When an O vacancy near the interface of amorphous Al2O3 on amorphous InGaZn4O7 (0.2 Å into the amorphous Al2O3 from interface 1) is calculated with HISS (remark: one site in one model; a metastable level in HSE06; a nearby site is lower; a lower state of another sort isn't counted; the same calculation in HSE06 missed its lab check), the transition level above valence band of amorphous InGaZn4O7 (+1/0) is 2.94 eV.

When an O vacancy with added NH near the interface of amorphous HfO2 on amorphous InGaZn4O7 (0.2 Å into the amorphous HfO2 from interface 1) is calculated with HSE06 (remark: one site in one model; a metastable level; the glass itself may hold the carrier; the passivant doesn't stay bonded at the defect; this method missed its lab check), the transition level above valence band of amorphous InGaZn4O7 (+1/0) is 0.65 eV.